## interstitial H near the interface of HfO2 on In-terminated InAs(001), 2.1 Å into the InAs from interface 1, the upper cation-terminated (001) face of InAs against HfO2, bonded to 1 As at charge +1, bonded to 1 In at charge -1
HISS results
remark: one site in one model; shallow levels aren't counted
equilibrium defect charge state across the full band gap of InAs: 1 e